Calculated properties

r2SCAN run on V6PdGa (Pm-3), on the lattice of Cr6PdGa finished: mean distance to the closest neighbouring atom = 2.357 angstrom, average distance from the V site to its 14 nearest neighbors = 2.662 angstrom
RPA@r2SCAN run on VCoGe (P6₃mc, hexagonal) (remark: doubtful: it includes the strain energy of another functional's geometry) finished: structural energy difference relative to the P4/nmm form = -326.5 meV/atom
PET-OMat-S (machine-learned potential) run on Pb2MgSbAs (Cmc21) finished: compression modulus = 31 GPa
LDA run on W2VSnSe8 (P3m1) finished: net magnetization = 0.07 μ_B/atom
r2SCAN+SOC run on AuCu3-type YTl₃, on the lattice of UTl3 finished: density of electronic states g(E) within roughly 0.4 eV on either side of the Fermi level = 0.478 states/eV per atom
r2SCAN+rVV10 run on Mo₂Se (P3̄m1, trigonal) finished: atomic volume = 16.5 Å^3/atom
PET-OMat-S (machine-learned potential) run on β-uranium disilicide, +3% biaxial strain in the (10-10) plane, other dimensions held finished: E(ε) − E(0) = 24.71 meV/atom, average in-plane stress (tensile positive) = 6.889 GPa
rVV10 run on BaVMnP₂ (I4̄m2, tetragonal) (remark: doubtful; without LO-TO splitting) finished: highest Γ-point phonon frequency = 356 cm^-1
r2SCAN+D3(BJ) run on C₇H₅Br₂NO₂ (P1̄, triclinic), +2% uniaxial strain along [010] (remark: doubtful) finished: conduction-band effective mass = 6.26 m_e
RPA@r2SCAN run on Ta₄PdCu (P4/mmm, tetragonal) finished: ΔE_f = -0.06 eV per atom
optB88-vdW run on Sr₆Pt₂Au (P3̄1m, trigonal) finished: atomic volume = 38.0 Å^3/atom
r2SCAN run on MgCdZnHgS₄ (Pmm2, orthorhombic) finished: theoretical minimum direct band gap = 1.517 eV